Simulation summary

We ran HSE06-D3(BJ)//r²SCAN+rVV10 on the reaction Si3H8(g) → Si2H5* + SiH3* (dissociative adsorption; Si2H5 goes to the Ge rest atom and SiH3 to the Ge adatom) at an adatom and the nearest rest atom (bare Ge and bare Ge) on bare Ge(111)-(2×2) surface with adatoms (1.66 nm² cell) (remark: not checked against measurements) and found that its precursor-state adsorption energy before reaction (negative = bound) is -0.71 eV and its overall reaction energy, from the separated reactants to the product is -1.74 eV.

When the reaction O2* → 2 O* on Rh(211) precovered with 2.8 CH2CHCH2 per nm² (1.07 nm² cell) is calculated with r²SCAN+rVV10//rev-vdW-DF2 (remark: the same calculation in rev-vdW-DF2 missed its lab check on clean surfaces' barriers; the layer rearranges into a higher form than its reference, and a lower one may exist; the slab's lower magnetic state isn't used), the reverse E_a relative to isolated adsorbed products is 2.59 eV.